Q: What does DD-r²SCAN give for a Re atom occupying an Al lattice site in wurtzite aluminum nitride (net magnetization 1 μB (q = +1), 0 μB (q = 0))?
A: The (0/+1) thermodynamic transition level above the valence band edge is 3.75 eV and the (0/+1) thermodynamic transition level below the conduction band edge is 2.90 eV.

Q: What does hybrid DFT (HSE06) give for B on Si's site next to Ge on Si's site in α-quartz SiO2 in P3221 (net spin 1 μB at charge -2 and 0 μB at charge -3, in a metastable form at charge -3) (remark: one charge is never the lowest (negative U); the pair isn't bound at some charges; an unsure charge correction)?
A: The (-3/-2) thermodynamic transition level above the valence band edge is 7.03 eV and the (-3/-2) thermodynamic transition level below the conduction band edge is 0.79 eV.

Q: What does HSE06 + a hydrogenic model with r²SCAN's band mass give for an I atom occupying an As lattice site in Al₂SbAs in P4̄m2 (chemically ordered alloy) (remark: spin-orbit coupling matters here, and is left out)?
A: The (+1/+2) thermodynamic transition level above the valence band edge is 1.25 eV, the (+1/+2) thermodynamic transition level below the conduction band edge is 0.10 eV, the (0/+1) thermodynamic transition level above the valence band edge is 1.32 eV and the (0/+1) thermodynamic transition level below the conduction band edge is 0.02 eV.

Q: What does hybrid DFT (HSE06) give for the Cu interstitial in B-niobia in C2/c (remark: a lower state may be missing; a less sure level; less sure for a partly filled d or f shell; a charge may not be stable; the carriers may be the host's own; the host's gap is unsure; this method missed its lab check)?
A: The (+3/+4) thermodynamic transition level above the valence band edge is 0.16 eV.

Q: What does r²SCAN with HSE06 band edges give for a Ba atom occupying a Ga lattice site in Ga₇AlAs₈ in F4̄3m (ordered alloy, 24g Wyckoff site, 4-fold As coordination, average bond length 2.46 Å) (remark: not converged with the cell's size; spin-orbit coupling matters here, and is left out; this method missed its lab check)?
A: The (0/+1) thermodynamic transition level above the valence band edge is 0.46 eV and the (0/+1) thermodynamic transition level below the conduction band edge is 1.02 eV.

Q: What does hybrid DFT (HSE06) give for a Bi atom occupying a Ga lattice site in GaAlSb₂ in P4̄m2 (chemically ordered alloy) (remark: spin-orbit coupling matters here, and is left out)?
A: The (0/+1) thermodynamic transition level above the valence band edge is 0.49 eV and the (0/+1) thermodynamic transition level below the conduction band edge is 0.61 eV.

Task: estimate the hybrid DFT (HSE06) result for the O vacancy in α-quartz germanium oxide (total magnetization (μB): 1 for q = +1, 0 for q = 0, metastable minimum for q = +1) (remark: one charge is never the lowest (negative U)).
Answer: (0/+1) thermodynamic transition level above the valence band edge 1.21 eV and (0/+1) thermodynamic transition level below the conduction band edge 4.37 eV

Task: estimate the DD-RSH-CAM result for the P interstitial in MgZn₇Se₈ in F4̄3m (chemically ordered alloy) (remark: a lower state may be missing; the guest may have taken a host atom's site; this method missed its lab check).
Answer: (+1/+3) thermodynamic transition level above the valence band edge 0.66 eV and (+1/+3) thermodynamic transition level below the conduction band edge 2.54 eV

Task: estimate the hybrid DFT (HSE06) result for a complex of a Ti atom occupying a Hf lattice site and a Mg atom occupying a Hf lattice site in HZO in Pc (atomically ordered alloy, global-minimum geometry for each charge state q) (remark: its two charges lie on unlike sites or axes; not checked against measurements).
Answer: (-2/0) thermodynamic transition level above the valence band edge 1.14 eV, pressure derivative of the (0/-2) level position above the valence-band maximum 4 meV/GPa and linear pressure coefficient of E_CBM − ε(0/-2) 7 meV/GPa

Q: What does DD-RSH-CAM give for an Ag atom occupying a Ti lattice site in cubic strontium titanium oxide (remark: less sure for a partly filled d or f shell)?
A: The (-1/+1) thermodynamic transition level above the valence band edge is 1.07 eV, the (-1/+1) thermodynamic transition level below the conduction band edge is 3.20 eV, the (-2/-1) thermodynamic transition level above the valence band edge is 1.77 eV, the (-2/-1) thermodynamic transition level below the conduction band edge is 2.50 eV, the (-3/-2) thermodynamic transition level above the valence band edge is 2.51 eV and the (-3/-2) thermodynamic transition level below the conduction band edge is 1.75 eV.

Q: What does DFT (r2SCAN) give for a complex of Se on a lattice site and Pt on a lattice site in diamond cubic silicon (ground-state structure at each charge state q) (remark: the spin is unsure)?
A: The (0/+1) thermodynamic transition level above the valence band edge is 0.53 eV, the pressure derivative of the (+1/0) level position above the valence-band maximum is -3 meV/GPa and the linear pressure coefficient of E_CBM − ε(+1/0) is -14 meV/GPa.

Task: estimate the DD-r²SCAN result for B on C's site next to Mg on Si's site in 4H-SiC in P63mc (on the hexagonal site of Si and the quasi-cubic site of C, net spin 1 μB at charge 0 and 0 μB at charge -1) (remark: one charge is never the lowest (negative U)).
Answer: (-1/0) thermodynamic transition level above the valence band edge 0.80 eV and (-1/0) thermodynamic transition level below the conduction band edge 2.70 eV

Q: What does dielectric-dependent range-separated hybrid r²SCAN give for substitutional defect Pb_W in an unsupported 2H-WSe₂ sheet one monolayer thick (remark: such values missed their lab check)?
A: The (-2/-1) thermodynamic transition level above the valence band edge is 2.20 eV, the (-2/-1) thermodynamic transition level below the conduction band edge is 0.37 eV and the ε(-1/-2) vs. vacuum is -3.56 eV.

Q: What does DD-RSH-CAM give for a Co atom occupying a Ti lattice site in rutile titania in P4₂/mnm (remark: not converged with the cell's size; less sure for a partly filled d or f shell; this method missed its lab check)?
A: The (-3/-2) thermodynamic transition level above the valence band edge is 2.99 eV and the (-3/-2) thermodynamic transition level below the conduction band edge is 1.13 eV.

Q: What does HSEsol give for a complex of an Y atom occupying a Hf lattice site and a Sn atom occupying a Hf lattice site in m-hafnium dioxide (ground-state structure at each charge state q) (remark: not checked against measurements)?
A: The (-1/0) thermodynamic transition level above the valence band edge is 0.60 eV, the pressure derivative of the (0/-1) level position above the valence-band maximum is 1 meV/GPa and the linear pressure coefficient of E_CBM − ε(0/-1) is 10 meV/GPa.

Q: What does hybrid DFT (HSE06) give for S adatom on a freestanding 1T-phase PtSe₂ monolayer (remark: the carrier is lower when delocalised; such values missed their lab check)?
A: The (-1/0) thermodynamic transition level above the valence band edge is 2.38 eV, the (-1/0) thermodynamic transition level below the conduction band edge is -0.40 eV and the ε(0/-1) vs. vacuum is -3.76 eV.

Q: What does G0W0@r²SCAN + r²SCAN relaxation energies give for the Co interstitial in CuAu-I GaAlAs₂ (chemically ordered alloy) (remark: a lower state may be missing; less sure for a partly filled d or f shell; a charge may not be stable; not converged with the cell's size; not checked against measurements)?
A: The (-1/0) thermodynamic transition level above the valence band edge is 1.83 eV.

Q: What does r²SCAN with HSE06 band edges give for a Co atom occupying an Al lattice site in InAlP₂ in P4̄m2 (remark: not converged with the cell's size; less sure for a partly filled d or f shell; this method missed its lab check)?
A: The (0/+1) thermodynamic transition level above the valence band edge is 0.19 eV and the (0/+1) thermodynamic transition level below the conduction band edge is 2.08 eV.

Q: What does hybrid DFT (HSE06) give for a complex of the H interstitial and a P atom occupying a Si lattice site in zirconium orthosilicate in I4₁/amd (ground-state structure at each charge state q) (remark: the pair may not be bound; not checked against measurements)?
A: The (0/+2) thermodynamic transition level above the valence band edge is 4.30 eV, the pressure derivative of the (+2/0) level position above the valence-band maximum is -4 meV/GPa and the linear pressure coefficient of E_CBM − ε(+2/0) is 31 meV/GPa.

Q: What does r²SCAN with HSE06 band edges give for the Au interstitial in corundum-type gallia (remark: a lower state may be missing; spin-orbit coupling matters here, and is left out; less sure for a partly filled d or f shell; an unsure finite-size correction; a charge may not be stable; the host's gap may be too narrow; the guest may have taken a host atom's site)?
A: The (+2/+3) thermodynamic transition level above the valence band edge is 2.36 eV and the (+2/+3) thermodynamic transition level below the conduction band edge is 2.27 eV.

Q: What does r²SCAN+rVV10 give for Si_S in free-standing monolayer 1T-ZrS₂ (remark: one charge is never the lowest in HSE06 (negative U); such values missed their lab check)?
A: The (-2/-1) thermodynamic transition level above the valence band edge is 1.61 eV, the (-2/-1) thermodynamic transition level below the conduction band edge is -0.08 eV and the ε(-1/-2) vs. vacuum is -5.19 eV.

Task: estimate the G0W0@r²SCAN + r²SCAN relaxation energies result for a Ce atom occupying a Pb lattice site in tetragonal perovskite lead titanium oxide (remark: less sure for a partly filled d or f shell; the host's gap is unsure; a doubtful quasiparticle; not converged with the cell's size; not checked against measurements).
Answer: (+1/+2) thermodynamic transition level above the valence band edge 1.26 eV

Task: estimate the DD-RSH-CAM result for interstitial Ag in luzonite Ga3AlAs4 in P-43m (an ordered alloy) (remark: a lower state may be missing; the guest may have taken a host atom's site; less sure for a partly filled d or f shell; this method missed its lab check).
Answer: (-1/+1) thermodynamic transition level above the valence band edge 1.62 eV and (-1/+1) thermodynamic transition level below the conduction band edge 0.27 eV

Q: What does DFT (r2SCAN) give for a complex of the Ga vacancy and a W atom occupying an In lattice site in IGZO in P2/m (ordered-cation cell, In site, coordination number 6 (O), d_avg = 2.19 Å, M = 2 μB (q = +2), M = 1 μB (q = +1)) (remark: one charge would lose its carrier to a band; this method missed its lab check)?
A: The (+1/+2) thermodynamic transition level above the valence band edge is -0.09 eV and the (+1/+2) thermodynamic transition level below the conduction band edge is 1.88 eV.

Q: What does DD-RSH-CAM give for a Nb atom occupying an Y lattice site in YAG (yttrium aluminum garnet) (remark: less sure for a partly filled d or f shell; the host's gap may be too wide)?
A: The (+1/+2) thermodynamic transition level above the valence band edge is 3.56 eV, the (+1/+2) thermodynamic transition level below the conduction band edge is 4.52 eV, the (0/+1) thermodynamic transition level above the valence band edge is 5.12 eV and the (0/+1) thermodynamic transition level below the conduction band edge is 2.96 eV.

Task: estimate the DFT (r2SCAN) result for a complex of the O vacancy and the O vacancy in alpha-aluminium oxide (net magnetization 0 μB (q = +2), 1 μB (q = +1)) (remark: this method missed its lab check).
Answer: (+1/+2) thermodynamic transition level above the valence band edge 2.90 eV and (+1/+2) thermodynamic transition level below the conduction band edge 4.26 eV

Task: estimate the DD-RSH-CAM result for the Mn interstitial in cubic yttrium(III) oxide (remark: a lower state may be missing; less sure for a partly filled d or f shell; the host's gap may be too wide; this method missed its lab check).
Answer: (+3/+4) thermodynamic transition level above the valence band edge 1.44 eV, (+3/+4) thermodynamic transition level below the conduction band edge 5.64 eV, (+2/+3) thermodynamic transition level above the valence band edge 2.38 eV, (+2/+3) thermodynamic transition level below the conduction band edge 4.71 eV, (+1/+2) thermodynamic transition level above the valence band edge 5.82 eV and (+1/+2) thermodynamic transition level below the conduction band edge 1.26 eV

Q: What does DD-r²SCAN give for a complex of the O vacancy and a Nb atom occupying a Zr lattice site in monoclinic zirconium oxide (ground-state structure at each charge state q) (remark: not checked against measurements)?
A: The (-1/0) thermodynamic transition level above the valence band edge is 4.92 eV, the pressure derivative of the (0/-1) level position above the valence-band maximum is 25 meV/GPa and the linear pressure coefficient of E_CBM − ε(0/-1) is -23 meV/GPa.

Task: estimate the DD-RSH-CAM result for a Sn atom occupying a Te lattice site in Bi₃SbTe₆ in R3̄m (ordered alloy, Wyckoff position 6c coordinated by 3 Bi atoms at 3.07 Å on average) (remark: spin-orbit coupling matters here, and is left out; this method missed its lab check).
Answer: (-2/0) thermodynamic transition level above the valence band edge 0.18 eV and (-2/0) thermodynamic transition level below the conduction band edge 0.38 eV

Q: What does hybrid DFT (HSE06) give for a Si atom occupying a S lattice site in Zn₄SeS₃ in P4̄3m (chemically ordered alloy) (remark: the host's gap may be too narrow)?
A: The (-2/-1) thermodynamic transition level above the valence band edge is 2.45 eV and the (-2/-1) thermodynamic transition level below the conduction band edge is 0.59 eV.

Task: estimate the r²SCAN+rVV10 on r²SCAN geometries result for interstitial Y in a-SiCN:H with 21 at.% H (ground-state site in each structural model, averaged over models) (remark: not checked against measurements; the glass is a bond-switching model; the guest binds to a flaw of the glass in some cells).
Answer: (0/+1) thermodynamic transition level above the valence band edge 2.19 eV

Q: What does r²SCAN with HSE06 band edges give for the W interstitial in Al₈SbAs₇ in F4̄3m (chemically ordered alloy) (remark: a lower state may be missing; spin-orbit coupling matters here, and is left out; less sure for a partly filled d or f shell)?
A: The (+1/+2) thermodynamic transition level above the valence band edge is 0.37 eV, the (+1/+2) thermodynamic transition level below the conduction band edge is 1.28 eV, the (0/+1) thermodynamic transition level above the valence band edge is 1.06 eV and the (0/+1) thermodynamic transition level below the conduction band edge is 0.60 eV.